First-principles data

With MACE-MPA-0 (machine-learned potential), we obtain for tetragonal manganese molybdenum boride (MnMoB2) (I-4m2, #119) an elastic stiffness constant C44 of 205.7 GPa.